{"compound": "amorphous Si41B34Ca25 oxide", "method": "r2SCAN+rVV10", "remark": "a learned potential made the glass", "bond length averaged over all bonds [Å]": 1.846, "formation energy per atom (E_form) [eV/atom]": -2.93}
{"compound": "a-Si0.62Na0.29B0.09O1.52", "method": "r2SCAN+rVV10", "remark": "a learned potential made the glass", "bond length averaged over all bonds [Å]": 1.872, "formation energy per atom (E_form) [eV/atom]": -2.78}
{"compound": "amorphous Si52K30Na10B8 oxide", "method": "r2SCAN+rVV10", "remark": "a learned potential made the glass", "bond length averaged over all bonds [Å]": 2.198, "formation energy per atom (E_form) [eV/atom]": -2.72}